According to r²SCAN+rVV10, amorphous TiNbTaOx (Ti:Nb:Ta = 74:20:6) (remark: a learned potential made the glass) has a Born effective charge averaged over Nb atoms of 6.34 e, a Born effective charge averaged over O atoms of -2.70 e, a Born effective charge averaged over Ta atoms of 6.39 e and a Born effective charge averaged over Ti atoms of 5.50 e. According to r²SCAN+rVV10, amorphous BiTiNbOx (Bi:Ti:Nb = 49:31:20) (remark: a learned potential made the glass) has a Born effective charge averaged over Bi atoms of 4.42 e, a Born effective charge averaged over Nb atoms of 6.08 e, a Born effective charge averaged over O atoms of -2.65 e and a Born effective charge averaged over Ti atoms of 5.09 e. At the r²SCAN+rVV10 level, amorphous titanium tellurium oxide (Ti0.51Te0.49O2) (remark: a learned potential made the glass) shows a Born effective charge averaged over O atoms of -2.43 e, a Born effective charge averaged over Te atoms of 4.42 e and a Born effective charge averaged over Ti atoms of 5.33 e. At the r²SCAN+rVV10 level, amorphous ZrBaOx (Zr:Ba = 60:40) (remark: a learned potential made the glass) shows a Born effective charge averaged over Ba atoms of 2.78 e, a Born effective charge averaged over O atoms of -2.45 e and a Born effective charge averaged over Zr atoms of 4.68 e. According to r²SCAN+rVV10, amorphous SiAlMgOx (Si:Al:Mg = 42:34:24) (remark: a learned potential made the glass) has a Born effective charge averaged over Al atoms of 2.70 e, a Born effective charge averaged over Mg atoms of 2.06 e, a Born effective charge averaged over O atoms of -1.70 e and a Born effective charge averaged over Si atoms of 3.09 e. According to r²SCAN+rVV10, amorphous aluminum boron oxide (Al0.8B0.2O1.5) (remark: a learned potential made the glass) has a Born effective charge averaged over Al atoms of 2.79 e, a Born effective charge averaged over B atoms of 2.23 e and a Born effective charge averaged over O atoms of -1.79 e. At the r²SCAN+rVV10 level, amorphous Zn-In-Ga-O (cation ratio Zn:In:Ga = 57:29:14) (remark: a learned potential made the glass) shows a Born effective charge averaged over Ga atoms of 2.89 e, a Born effective charge averaged over In atoms of 3.20 e, a Born effective charge averaged over O atoms of -2.08 e and a Born effective charge averaged over Zn atoms of 2.10 e. At the r²SCAN+rVV10 level, amorphous W-doped In2O3 (9 cation % W) (remark: a learned potential made the glass) shows a Born effective charge averaged over In atoms of 3.34 e, a Born effective charge averaged over O atoms of -2.19 e and a Born effective charge averaged over W atoms of 5.94 e. At the r²SCAN+rVV10 level, amorphous ZrAlOx (Zr:Al = 68:32) (remark: a learned potential made the glass) shows a Born effective charge averaged over Al atoms of 3.02 e, a Born effective charge averaged over O atoms of -2.37 e and a Born effective charge averaged over Zr atoms of 5.01 e. According to r²SCAN+rVV10, amorphous Zn65In14Ge13Si8 oxide (remark: a learned potential made the glass) has a Born effective charge averaged over Ge atoms of 3.33 e, a Born effective charge averaged over In atoms of 3.20 e, a Born effective charge averaged over O atoms of -1.97 e, a Born effective charge averaged over Si atoms of 3.19 e and a Born effective charge averaged over Zn atoms of 2.12 e. At the r²SCAN+rVV10 level, amorphous ZnGaSiOx (Zn:Ga:Si = 58:24:18) (remark: a learned potential made the glass) shows a Born effective charge averaged over Ga atoms of 2.81 e, a Born effective charge averaged over O atoms of -1.89 e, a Born effective charge averaged over Si atoms of 3.14 e and a Born effective charge averaged over Zn atoms of 2.10 e. At the r²SCAN+rVV10 level, amorphous SiPTiBOx (Si:P:Ti:B = 58:16:15:11) (remark: a learned potential made the glass; the cells have voids) shows a Born effective charge averaged over B atoms of 2.27 e, a Born effective charge averaged over O atoms of -1.69 e, a Born effective charge averaged over P atoms of 3.64 e, a Born effective charge averaged over Si atoms of 3.42 e and a Born effective charge averaged over Ti atoms of 4.06 e.